Simulation summary

Formula & Symmetry & Case & Theory & Remark & Isotropic ²⁷Al hyperfine coupling a [MHz] & Axial ²⁷Al hyperfine coupling b (A∥ = a + 2b) [MHz] \\
\hline
AlN & - & zinc–vacancy complex (Zn_{Al}–Va_{N}), charge +1, spin 1/2, about Cs symmetry, nucleus: Al with 4 N at 1.87 to 1.92 Å, 2.99 Å from the atom with the most spin, mean of 2 alike & PBEsol on HSE06 geometries & rough, as it's sensitive to the k-mesh; the isotropic part lacks core polarization & 12.1 & 0.66 \\
α-Al2O3 & R-3c & C on Al's site next to Zn on Al's site, charge +3, spin 3/2, about C3 symmetry, nucleus: Al with 6 O at 1.84 to 2.00 Å, 1.86 Å from the atom with the most spin, mean of 3 alike & PBEsol on HSE06 geometries & a state with opposed spins is lower; the ground state is unsure; the isotropic part lacks core polarization & -5.94 & 0.30 \\